First-principles data

Calculations on triclinic ordered Na0.5Li1.5SnO3 (space group #1) with MS0 (remark: doubtful: it includes the strain energy of another functional's geometry) yield an excess enthalpy over a mechanical mixture of C2/c Na2SnO3 and C2/c Li2SnO3 of 21.55 meV/atom.